Computed values

h-BN (P63/mmc), Ca on B's site, in the growth that favours it most, with chemical potentials relative to the elements of -1.6 eV for Ca and -1.77 eV for B; r²SCAN+rVV10 with HSE06 band edges (remark: not converged with the cell's size; the defect may not keep this charge in a larger cell; not checked against measurements); formation energy with Fermi level at valence band top (charge -2): 14.29 eV
SiH* → H* + Si* on W(110); r²SCAN+rVV10//rev-vdW-DF2 (remark: the same calculation in rev-vdW-DF2 missed its lab check; the saddle is mainly another motion than the bond's breaking); activation barrier from the adsorbed reactant: 0.36 eV